monoclinic HfO₂(001) hydroxylated to 7.6 bridged OH groups/nm², C atom (bonded to 2 O and C) of intact adsorbed acetic acid, adsorbed at a surface density of 0.95 × 10¹⁴ per cm²; PBEsol ΔSCF on r2SCAN+rVV10 geometries (remark: its lab check passed, but had no case like this; at best metastable, as a reacted form is lower; less sure, as electrons probably drifted into a level that the hole pulls down); core-level C 1s binding energy (from the vacuum level of the adsorbate-free surface, calibrated to one measured line): 294.38 eV
clean β-Si₃N₄(0001) slab, C atom (in C5H5Mg; bonded to H and 2 C, and to Si of the surface; one of 2 alike) of reacted MgCp2 (split into C5H5Mg (on N and Si) and C5H5 (on Si)), adsorbed at a surface density of 0.67 × 10¹⁴ per cm²; HSE06 ΔSCF on r2SCAN+rVV10 geometries (remark: its lab check passed, but had no case like this; the surface is metastable, as it has a lower form; other products may be lower); core-level C 1s binding energy (from the vacuum level of the adsorbate-free surface, calibrated to one measured line): 290.19 eV